Computed values

Formula & Space group & Case & Theory & Remark & Result \\
\hline
ZnS & Pbam & partner: Ag(001) & r2SCAN & - & r²SCAN adhesion energy per unit area on silver (001) 0.47 J m⁻²; r2SCAN wetting ratio with Ag(001) 0.23; interfacial energy with Ag(001) (r2SCAN) 0.95 J m⁻² \\
TiRu(100) [Pm-3m] on top of magnesium oxide (100) [Fm-3m], lattice match 2 & - & - & r2SCAN+rVV10 with HSE06 band edges & this method failed a lab check: a barrier's change between two metals on one substrate & n-type Schottky barrier 2.92 eV; p-type Schottky barrier 3.78 eV \\